(101)-oriented alpha-cristobalite SiO2 with 4.9 Q3 Si-OH surface sites per nm², band of the bend of OH bonded to Si (mixed with the Si-O stretch of OH bonded to Si; motion of the slab's own bonds; the higher in wavenumber of 2 such; 2 modes per cell) at the reacting site after the step Y-O-H* + HfCl4 → Y-O-HfCl3* + HCl (earlier: YCp3 binds at O-H and loses Cp as CpH, then H2O replaces the grafted group's Cp with OH, releasing CpH (twice)), 1.6 nm² cell by DFT (PBEsol) (remark: not checked against measurements; another conformer than in r2SCAN+rVV10; one OH had gained or lost an atom beforehand, which the equation doesn't show; the product may have lower forms; rough, from few k-points) -> IR intensity per cell summed over both in-plane directions 100 km/mol